Simulation summary

Within r2SCAN meta-GGA, LuNb$_{2}$Al$_{4}$ (I4/mmm) is found to have a formation energy of -0.47 eV atom⁻¹. ordered Mg$_{0.75}$Cd$_{0.25}$O (R$\bar{3}$m) was studied in DFT (PBEsol), where its formation energy equals -2.35 eV atom⁻¹. BaLaBiZrO$_{6}$ (R3) was studied in SevenNet-0 (machine-learned potential), where its c$_{44}$ equals 23.77 GPa, its Poisson's ratio (Voigt–Reuss–Hill average) equals 0.334, its polycrystalline longitudinal elastic wave velocity v$_{l}$ equals 4.114 km/s, its isotropic aggregate V$_{S}$ equals 2.054 km/s and its elastic-constant Debye temperature T$_{D}$ equals 265.1 K. ZrCrSb (Pnma) was studied in PBEsol+DMFT, where its largest long-lived d-shell local moment in the paramagnetic state equals 3.578 Bohr magnetons and its largest equal-time local magnetic moment of any d shell equals 3.819 Bohr magnetons. Within DFT (PBEsol), NaScSn$_{2}$O$_{6}$ (R3) is found to have a ρ of 5.501 g/cc, a nearest-neighbor distance averaged over all atoms of 2.073 angstrom, a lattice parameter a of 5.438 angstrom, a c of 14.20 angstrom and a Sn-site bond length averaged over the 6 nearest neighbours of 2.087 angstrom. Within DFT (PBEsol), PtFe$_{4}$Ni$_{3}$ (C2) (under uniaxial strain of +4.5% in the [100] direction, other dimensions fixed) is found to have a net spin moment of 1.62 μ_B/atom. PtRh$_{3}$Al (Imm2) was studied in SevenNet-l3i5 (machine-learned potential) (remark: doubtful: it relaxed to a cell whose proportions differ from the given one's by over 8%), where its formation energy equals -0.37 eV atom⁻¹. Within r2SCAN meta-GGA, PdAuIn$_{2}$ (P$\bar{3}$m1) is found to have a lattice parameter a of 4.237 angstrom, a c of 5.493 angstrom, a ρ of 10.36 g/cc and a nearest-neighbor distance averaged over all atoms of 2.754 angstrom.